Relaxed structures from a DFT study of interstitial H in amorphous In-W-Zn oxide (In:W:Zn = 3:1:2)

They can include metastable forms and reference structures, such as a clean host or a free molecule. Learned potentials proposed many of the starting structures, and made any amorphous part.

A periodic cell (HIn30O95W10Zn20, charge -1), relaxed in r2SCAN:
156
Lattice="12.8307 0 0 0 12.8307 0 0 0 12.8307" pbc="T T T"
O 2.276 5.175 0.035
W 7.706 9.411 0.034
O 12.214 0.273 0.136
O 0.776 2.78 0.208
In 10.813 11.281 0.177
O 4.38 2.671 0.281
In 8.902 3.218 0.251
O 9.457 9.499 0.464
O 7.257 11.175 0.462
O 3.429 8.715 0.767
In 6.988 6.255 0.89
O 11.799 8.498 0.917
In 4.11 4.728 0.974
W 12.205 1.807 1.1
W 0.803 4.774 1.166
O 1.149 10.87 1.168
In 2.727 1.715 1.332
O 9.34 6.937 1.345
O 7.798 1.925 1.546
O 6.902 8.747 1.522
In 1.039 8.768 1.457
Zn 5.785 2.108 1.78
In 8.666 12.744 1.9
O 2.334 3.706 2.114
W 10.46 7.999 2.117
O 10.465 11.664 2.123
O 0.87 1.044 2.215
O 5.646 4.035 2.235
O 0.923 6.206 2.228
O 12.506 3.719 2.272
O 11.043 1.628 2.437
O 9.582 4.065 2.37
H 9.022 4.861 2.381
Zn 4.214 8.118 2.452
O 4.242 1.244 2.687
O 4.084 6.193 2.658
In 0.582 11.866 2.951
Zn 6.816 9.873 3.114
O 7.334 11.698 3.082
O 11.244 6.815 3.25
O 2.189 8.461 3.179
O 9.569 9.071 3.22
O 12.454 9.807 3.255
Zn 11.193 4.693 3.363
W 5.97 5.303 3.626
O 4.915 9.452 3.581
In 8.284 2.661 3.655
Zn 10.75 10.732 3.829
Zn 1.697 3.088 3.865
O 9.108 0.726 3.954
O 6.311 1.9 3.965
O 7.568 4.625 4.028
In 2.349 6.552 4.013
O 6.312 7.02 4.06
Zn 3.839 10.842 4.273
O 2.025 11.202 4.313
O 12.082 12.395 4.481
In 11.135 1.458 4.64
W 4.712 1.256 4.662
In 0.997 9.411 4.776
O 4.915 12.343 4.812
O 2.893 1.757 4.888
O 0.119 2.577 4.934
O 4.91 4.648 4.896
O 2.035 4.745 4.933
In 8.041 11.922 4.991
O 7.159 9.765 5.083
O 11.454 5.116 5.229
Zn 11.576 7.105 5.228
O 9.586 2.95 5.326
In 5.488 8.38 5.425
O 0.707 7.403 5.476
O 9.836 10.856 5.556
O 3.704 7.21 5.662
Zn 1.399 1.687 6.207
In 0.39 4.66 6.241
In 8.723 9.055 6.21
O 5.208 1.709 6.323
O 4.337 9.993 6.333
O 10.466 8.038 6.419
In 3.643 5.318 6.545
O 0.168 10.057 6.548
Zn 10.157 4.479 6.59
In 12.056 11.901 6.56
O 10.877 0.834 6.736
O 8.005 12.785 6.841
O 6.963 7.632 6.863
In 8.915 1.798 6.998
O 8.512 5.317 7.115
Zn 1.364 7.578 7.391
O 0.67 0.406 7.466
O 0.681 3.085 7.545
O 3.498 3.521 7.522
Zn 11.549 9.182 7.538
O 5.741 5.184 7.649
O 1.745 5.698 7.584
In 5.456 3.045 7.919
O 11.54 5.541 7.86
W 7.276 6.217 8.031
O 8.126 9.941 8.018
W 3.795 10.122 8.035
O 10.2 3.105 8.11
O 2.511 8.911 8.248
O 7.445 2.556 8.268
O 11.073 10.931 8.329
In 9.096 11.711 8.296
O 3.24 11.774 8.279
In 11.966 1.925 8.421
O 12.546 7.904 8.666
Zn 1.994 0.255 8.87
In 2.023 3.838 9.023
O 8.559 7.31 9.048
O 5.17 9.85 9.123
W 11.788 6.386 9.419
O 5.996 7.094 9.373
Zn 8.964 3.729 9.465
In 7.102 8.894 9.507
O 11.088 0.549 9.697
O 7.547 5.072 9.717
O 8.328 0.078 9.778
O 2.67 1.869 9.798
Zn 11.985 11.684 9.899
Zn 7.061 1.865 10.094
O 5.384 3.159 10.068
O 0.095 2.933 10.182
O 3.209 5.129 10.167
O 0.43 5.719 10.151
O 10.521 5.048 10.267
In 5.342 5.318 10.412
O 0.859 12.519 10.352
O 10.889 7.498 10.694
O 3.659 7.855 10.798
Zn 9.796 0.99 10.941
In 8.91 6.334 10.97
O 7.897 10.126 10.983
O 8.674 2.558 11.082
O 5.919 0.646 11.154
Zn 1.121 1.623 11.154
In 4.203 1.766 11.23
In 2.106 6.497 11.251
Zn 11.788 3.927 11.36
O 3.034 10.637 11.399
In 7.401 12.128 11.451
O 12.069 10.553 11.56
Zn 12.131 8.576 11.723
W 3.912 9.185 11.939
O 7.664 7.729 11.985
O 5.633 9.509 12.018
O 1.145 8.113 12.196
In 1.334 11.694 12.157
O 2.515 0.674 12.362
O 5.264 5.77 12.422
O 8.342 5.08 12.545
O 9.297 12.723 12.544
O 10.973 2.732 12.791
O 12.423 5.215 12.768

A periodic cell (HIn30O95W10Zn20, charge -1), relaxed in HSE06:
156
Lattice="12.8307 0 0 0 12.8307 0 0 0 12.8307" pbc="T T T"
W 7.699 9.405 0.022
O 2.291 5.191 0.063
O 12.205 0.29 0.151
O 0.776 2.775 0.213
In 8.911 3.216 0.249
In 10.79 11.298 0.177
O 4.384 2.654 0.271
O 9.443 9.511 0.431
O 7.236 11.164 0.423
O 3.426 8.731 0.769
In 6.993 6.226 0.892
O 11.795 8.502 0.937
In 4.123 4.72 0.961
W 12.209 1.813 1.106
W 0.822 4.748 1.181
O 1.159 10.898 1.168
In 2.739 1.704 1.327
O 9.351 6.939 1.345
In 1.028 8.813 1.449
O 7.806 1.932 1.538
O 6.92 8.771 1.515
Zn 5.783 2.105 1.786
In 8.645 12.752 1.894
O 2.337 3.679 2.103
W 10.463 7.987 2.12
O 10.422 11.671 2.11
O 0.887 1.038 2.203
O 12.508 3.701 2.271
O 5.596 4.016 2.256
O 0.919 6.138 2.27
O 9.58 4.053 2.396
H 9.012 4.837 2.415
O 11.081 1.613 2.451
Zn 4.193 8.113 2.453
O 4.235 1.229 2.69
O 4.077 6.189 2.662
In 0.606 11.887 2.965
Zn 6.792 9.887 3.113
O 7.327 11.71 3.081
O 2.15 8.441 3.159
O 9.586 9.067 3.201
O 12.467 9.851 3.242
O 11.236 6.816 3.259
Zn 11.202 4.698 3.363
W 5.955 5.308 3.608
O 4.901 9.438 3.59
In 8.276 2.658 3.663
Zn 10.757 10.755 3.816
O 9.107 0.736 3.94
Zn 1.696 3.088 3.866
O 6.308 1.886 3.952
O 7.54 4.613 3.994
In 2.346 6.556 4.016
O 6.314 7.009 4.058
Zn 3.851 10.844 4.295
O 2.03 11.179 4.305
O 12.091 12.409 4.489
In 11.131 1.458 4.647
W 4.71 1.265 4.654
In 0.977 9.417 4.763
O 4.899 12.364 4.833
O 2.901 1.763 4.884
O 0.115 2.573 4.94
O 4.915 4.67 4.891
O 2.027 4.753 4.931
In 8.055 11.928 4.971
O 7.149 9.75 5.078
O 11.47 5.11 5.245
Zn 11.574 7.098 5.246
O 9.571 2.935 5.335
In 5.492 8.359 5.417
O 0.706 7.431 5.476
O 9.809 10.851 5.53
O 3.709 7.195 5.652
Zn 1.394 1.686 6.203
In 0.398 4.647 6.242
In 8.712 9.055 6.187
O 5.206 1.744 6.296
O 4.353 9.974 6.341
O 10.454 8.065 6.404
In 3.634 5.309 6.528
O 0.144 10.082 6.521
Zn 10.149 4.476 6.59
In 12.079 11.931 6.57
O 10.896 0.849 6.742
O 8.031 12.785 6.819
O 6.949 7.614 6.874
In 8.928 1.793 7.012
O 8.504 5.327 7.118
Zn 1.353 7.57 7.397
O 0.688 0.411 7.476
O 0.69 3.088 7.548
O 3.515 3.543 7.538
Zn 11.538 9.211 7.527
O 1.741 5.691 7.568
O 5.755 5.175 7.652
In 5.468 3.05 7.912
O 11.52 5.556 7.885
W 7.272 6.208 8.035
O 8.121 9.916 8.001
W 3.803 10.112 8.028
O 10.204 3.102 8.113
O 2.513 8.923 8.232
O 7.441 2.531 8.261
O 11.063 10.973 8.323
In 9.072 11.68 8.265
O 3.265 11.76 8.269
In 11.978 1.949 8.43
O 12.523 7.916 8.656
Zn 2.013 0.237 8.88
In 2.038 3.83 9.027
O 8.541 7.303 9.056
O 5.165 9.828 9.115
W 11.777 6.408 9.423
O 5.992 7.074 9.376
Zn 8.985 3.735 9.479
In 7.096 8.877 9.488
O 7.554 5.066 9.709
O 8.372 0.041 9.769
O 11.164 0.614 9.758
O 2.69 1.861 9.804
Zn 11.98 11.708 9.914
Zn 7.066 1.878 10.095
O 5.378 3.162 10.056
O 0.138 2.969 10.178
O 3.184 5.131 10.182
O 0.418 5.771 10.156
O 10.528 5.063 10.286
In 5.317 5.313 10.399
O 0.883 12.502 10.366
O 10.881 7.509 10.684
O 3.627 7.851 10.822
Zn 9.794 0.98 10.939
In 8.896 6.327 10.968
O 7.854 10.11 10.965
O 5.927 0.631 11.111
Zn 1.129 1.62 11.142
O 8.676 2.552 11.085
In 4.222 1.758 11.225
In 2.086 6.492 11.279
Zn 11.814 3.939 11.369
O 3.048 10.636 11.418
In 7.404 12.116 11.425
O 12.04 10.57 11.573
Zn 12.116 8.595 11.733
W 3.906 9.179 11.947
O 7.674 7.725 11.994
O 5.62 9.469 12.027
O 1.129 8.114 12.219
In 1.363 11.709 12.167
O 2.53 0.676 12.364
O 5.283 5.723 12.406
O 8.365 5.074 12.547
O 9.275 12.719 12.541
O 10.977 2.74 12.812
O 12.459 5.21 12.788

A periodic cell (HIn30O95W10Zn20, charge -1), relaxed in r2SCAN:
156
Lattice="12.8307 0 0 0 12.8307 0 0 0 12.8307" pbc="T T T"
O 2.407 5.253 0.057
O 12.26 0.306 0.159
O 0.849 2.806 0.18
In 10.838 11.257 0.211
O 4.423 2.73 0.252
In 8.921 3.242 0.309
O 9.34 9.604 0.375
O 7.168 11.209 0.451
O 3.457 8.642 0.84
In 4.235 4.749 0.944
O 11.878 8.846 0.955
W 12.225 1.879 1.058
O 9.874 7.078 1.081
W 0.871 4.827 1.158
In 2.748 1.811 1.274
O 1.117 10.921 1.291
In 1.169 8.752 1.399
O 7.768 1.864 1.491
O 6.759 8.697 1.462
Zn 5.814 2.09 1.764
In 8.118 6.004 1.779
In 8.633 12.72 1.876
O 2.363 3.797 2.115
O 0.961 6.312 2.139
Zn 4.921 8.034 2.141
O 10.416 11.616 2.142
O 0.938 1.168 2.206
O 12.486 3.825 2.198
O 5.805 4.082 2.216
O 9.416 4.052 2.333
W 10.645 8.182 2.274
O 11.113 1.623 2.415
O 4.259 6.24 2.515
O 4.235 1.308 2.636
In 0.74 12.098 3.014
O 9.259 8.928 3.084
Zn 6.916 9.848 3.111
O 7.306 11.698 3.079
Zn 10.999 4.689 3.297
O 11.146 6.769 3.311
O 1.999 8.502 3.272
O 11.912 9.335 3.491
O 4.931 9.38 3.52
In 8.308 2.666 3.606
W 6.011 5.2 3.734
In 2.574 6.608 3.844
O 9.127 0.714 3.912
O 6.319 1.824 3.944
Zn 1.665 3.173 3.856
Zn 10.697 10.854 3.897
O 6.266 6.938 4.131
Zn 3.738 10.682 4.178
O 1.919 11.087 4.339
O 7.453 4.46 4.427
O 12.082 12.328 4.459
W 4.676 1.227 4.612
In 11.133 1.459 4.62
O 4.727 12.301 4.69
O 2.897 1.821 4.842
O 0.134 2.477 4.82
O 4.753 4.581 4.83
In 0.759 9.312 4.77
O 1.996 4.89 4.854
In 7.984 11.982 4.983
O 7.096 9.799 5.099
O 11.403 5.081 5.204
O 9.598 2.91 5.313
Zn 11.391 7.099 5.26
In 5.462 8.405 5.403
O 3.704 7.22 5.604
O 9.734 10.876 5.559
O 0.508 7.362 5.677
Zn 1.403 1.852 6.195
In 0.396 4.994 6.22
In 8.646 9.09 6.23
O 5.182 1.616 6.296
O 4.282 9.983 6.308
In 3.624 5.363 6.537
O 10.374 8.083 6.487
Zn 10.147 4.456 6.559
O 0.123 10.101 6.56
In 12.13 11.985 6.611
O 10.898 0.858 6.728
O 6.952 7.615 6.815
O 7.975 12.814 6.846
In 8.915 1.815 7.004
O 8.491 5.289 7.103
O 0.601 3.276 7.425
O 0.705 0.539 7.473
O 3.463 3.527 7.451
Zn 1.291 7.675 7.481
Zn 11.471 9.262 7.539
O 1.806 5.802 7.639
O 5.716 5.184 7.703
In 5.439 3.022 7.823
O 11.443 5.672 7.865
W 7.317 6.255 8.021
W 3.775 10.15 8.018
O 10.187 3.142 8.117
O 8.095 9.937 8.069
O 7.433 2.591 8.238
O 2.479 8.967 8.302
O 11.055 11.032 8.344
In 9.041 11.72 8.302
O 3.248 11.814 8.252
In 11.984 2.023 8.381
O 12.472 8.024 8.724
Zn 2.014 0.279 8.877
In 1.987 3.864 8.958
O 8.565 7.298 9.009
O 5.147 9.868 9.098
O 5.97 7.135 9.311
W 11.707 6.494 9.43
Zn 8.976 3.789 9.479
In 7.072 8.9 9.577
O 8.389 0.159 9.779
O 11.197 0.699 9.768
O 2.673 1.911 9.767
O 7.545 5.112 9.752
Zn 11.984 11.78 9.919
O 5.353 3.167 9.975
Zn 7.07 1.958 10.079
O 0.162 3.023 10.127
O 0.375 5.805 10.085
O 3.167 5.104 10.167
In 5.276 5.32 10.174
O 10.484 5.105 10.314
O 0.893 12.557 10.372
O 10.833 7.565 10.753
Zn 9.826 1.062 10.949
O 3.667 7.772 10.855
O 7.765 10.274 10.968
O 5.944 0.737 11.147
Zn 1.131 1.655 11.114
O 8.678 2.622 11.119
In 8.868 6.357 11.063
In 4.206 1.812 11.193
In 2.037 6.469 11.232
Zn 11.831 3.994 11.307
O 2.897 10.573 11.459
In 7.435 12.254 11.485
O 12.099 10.624 11.557
O 7.651 7.918 11.737
Zn 12.104 8.631 11.776
W 3.821 9.142 11.973
O 5.521 9.536 12.017
O 1.162 8.143 12.168
In 1.288 11.751 12.224
O 2.554 0.696 12.346
O 5.473 5.596 12.275
H 6.423 5.41 12.466
O 8.215 5.128 12.647
O 9.338 12.74 12.554
O 11.02 2.787 12.748
O 12.586 5.253 12.662
W 7.615 9.451 12.807

A periodic cell (HIn30O95W10Zn20, charge -1), relaxed in HSE06:
156
Lattice="12.8307 0 0 0 12.8307 0 0 0 12.8307" pbc="T T T"
O 2.421 5.237 0.069
O 12.251 0.319 0.159
O 4.424 2.714 0.248
O 0.848 2.795 0.181
In 10.806 11.268 0.205
In 8.934 3.246 0.313
O 9.312 9.622 0.329
O 7.131 11.196 0.42
In 4.247 4.733 0.931
O 3.449 8.644 0.851
O 11.876 8.833 0.977
W 12.229 1.877 1.06
O 9.88 7.083 1.109
W 0.888 4.791 1.164
In 2.759 1.792 1.273
O 1.108 10.936 1.294
In 1.163 8.785 1.404
O 7.78 1.871 1.486
O 6.76 8.714 1.454
Zn 5.819 2.091 1.775
In 8.114 6.007 1.761
In 8.633 12.737 1.877
O 2.369 3.764 2.108
Zn 4.936 8.031 2.134
O 10.393 11.618 2.128
O 0.949 1.145 2.184
O 12.492 3.8 2.192
O 5.793 4.083 2.213
O 0.975 6.242 2.163
O 9.424 4.038 2.342
W 10.663 8.165 2.296
O 11.141 1.608 2.417
O 4.269 6.232 2.501
O 4.234 1.301 2.641
In 0.744 12.103 3.022
O 9.29 8.93 3.07
Zn 6.868 9.885 3.105
O 7.312 11.721 3.079
Zn 11.011 4.688 3.302
O 11.144 6.76 3.339
O 1.95 8.459 3.268
O 11.915 9.326 3.499
O 4.914 9.376 3.521
In 8.31 2.674 3.607
W 6.013 5.209 3.715
In 2.6 6.596 3.824
O 9.129 0.73 3.903
O 6.314 1.836 3.935
Zn 1.666 3.179 3.864
Zn 10.706 10.851 3.884
O 6.268 6.938 4.115
Zn 3.744 10.698 4.199
O 1.909 11.054 4.311
O 7.444 4.467 4.404
O 12.083 12.328 4.457
W 4.679 1.244 4.609
In 11.13 1.454 4.621
O 4.718 12.328 4.702
O 2.914 1.835 4.846
O 0.136 2.444 4.804
O 4.762 4.606 4.814
In 0.747 9.298 4.775
O 1.992 4.906 4.856
In 8.006 11.991 4.97
O 7.086 9.787 5.09
O 11.423 5.07 5.229
O 9.588 2.899 5.319
Zn 11.379 7.089 5.296
In 5.466 8.394 5.389
O 9.712 10.869 5.533
O 3.719 7.203 5.582
O 0.487 7.378 5.72
Zn 1.386 1.847 6.19
In 0.41 5.015 6.235
In 8.63 9.099 6.221
O 5.192 1.648 6.277
O 4.282 9.972 6.299
In 3.619 5.359 6.517
O 10.352 8.11 6.485
O 0.103 10.125 6.54
Zn 10.143 4.45 6.561
In 12.138 12.004 6.614
O 10.916 0.873 6.723
O 6.938 7.605 6.823
O 8.01 12.815 6.829
In 8.929 1.814 7.013
O 8.493 5.31 7.11
O 0.614 3.286 7.421
O 0.71 0.542 7.483
O 3.492 3.553 7.466
Zn 1.281 7.672 7.516
Zn 11.467 9.28 7.534
O 1.82 5.802 7.637
O 5.736 5.178 7.706
In 5.458 3.027 7.822
O 11.44 5.695 7.895
W 7.312 6.252 8.022
W 3.78 10.156 8
O 10.195 3.14 8.116
O 8.086 9.932 8.059
O 7.438 2.569 8.236
O 3.271 11.816 8.239
O 2.48 8.995 8.286
O 11.043 11.062 8.337
In 9.025 11.704 8.292
In 11.996 2.04 8.385
O 12.454 8.04 8.739
Zn 2.023 0.267 8.887
In 2.009 3.858 8.956
O 8.54 7.305 9.018
O 5.143 9.858 9.067
O 5.965 7.12 9.316
W 11.705 6.512 9.447
Zn 8.997 3.794 9.491
In 7.058 8.891 9.556
O 7.554 5.111 9.742
O 8.407 0.123 9.783
O 11.227 0.739 9.789
O 2.687 1.907 9.775
Zn 11.977 11.8 9.927
O 5.351 3.169 9.967
Zn 7.075 1.97 10.087
O 0.187 3.044 10.116
O 0.371 5.848 10.103
O 3.157 5.109 10.174
In 5.262 5.312 10.164
O 10.492 5.12 10.329
O 0.901 12.55 10.384
O 10.827 7.572 10.755
Zn 9.818 1.048 10.947
O 3.626 7.78 10.87
O 7.709 10.259 10.953
O 5.945 0.729 11.12
Zn 1.137 1.657 11.106
O 8.685 2.62 11.125
In 8.853 6.358 11.05
In 4.218 1.806 11.191
Zn 11.849 3.999 11.312
In 2.03 6.455 11.264
O 2.888 10.572 11.497
In 7.421 12.24 11.47
O 12.075 10.639 11.573
O 7.647 7.912 11.748
Zn 12.1 8.645 11.793
W 3.795 9.135 11.989
O 5.49 9.504 12.021
O 1.16 8.136 12.197
In 1.289 11.769 12.238
O 2.564 0.693 12.35
O 5.481 5.556 12.257
H 6.428 5.388 12.446
O 8.24 5.125 12.638
O 9.31 12.731 12.553
O 12.619 5.241 12.675
O 11.025 2.787 12.764
W 7.596 9.45 12.79
